Calculations on one impact of a neutral 15 eV Ar atom on GaN(0001), with three Cl for every four top Ga atoms (incident along the normal, aimed at a point 0.1 Å from the middle of the widest gap between the top atoms, on a line that passes 0.89 Å from Ga 0.1 Å below the top and 0.96 Å from N 0.7 Å below the top, slab at 0 K) with r2SCAN molecular dynamics (remark: one trajectory, not a mean) yield a greatest recoil energy of any of the slab's Cl atoms of 1.35 eV.